{"formula": "α-cristobalite SiO2(101) with 4.9 single silanols per nm²", "case": "band of the O-H stretch of weakly hydrogen-bonded OH bonded to Si (the lower in wavenumber of 2 such; one mode per cell) at the reacting site before the step O-SiMe3* + SiCl4 → O-SiCl3* + SiMe3Cl (earlier: SiMe3(NMe2) binds at O-H and loses NMe2 as HNMe2), 1.6 nm² cell", "xc": "DFT (PBEsol)", "mean length of the stretching bonds [Å]": 0.984}